Simulation summary

- reaction of MoO2Cl2 with CH3SH to form MoO2(CH3S)Cl and HCl in the gas phase: ωB97X-D3(BJ) Mo–S internuclear separation for the new bond in the first-listed product 2.28 Å, first-product Mayer bond order for the newly created Mo–S bond 1.18, Hirshfeld partial charge on the Mo atom of the first product 0.83 e, H-Cl bond length in the second product (bond formed by the reaction) 1.28 Å, Mayer bond index for the H-Cl bond formed in the second product 0.99